{"formula": "Nb2Co2In", "sg": "Cmmm", "xc": "DFT (r2SCAN)", "theoretical band gap [eV]": 0.00}
{"formula": "Ba3SrPo4", "sg": "Cmmm", "xc": "hybrid DFT (HSE06)", "theoretical band gap [eV]": 2.07}